Calculated properties

GaN (gallium(III) nitride) [P6_3mc], wurtzite phase, under uniaxial compressive stress in the [2-1-10] direction by DFT (r2SCAN) → lateral strain ε_lat parallel to [0001] at 0.8% axial shortening 0.1 %, lateral strain ε_lat parallel to [0001] at 2% axial shortening 0.3 %, lateral strain ε_lat parallel to [0001] at 4% axial shortening 0.6 %, lateral strain ε_lat parallel to [0001] at 6% axial shortening 0.9 %, lateral strain ε_lat parallel to [0001] at 8% axial shortening 1.2 %, lateral strain ε_lat parallel to [0001] at 10% axial shortening 1.4 %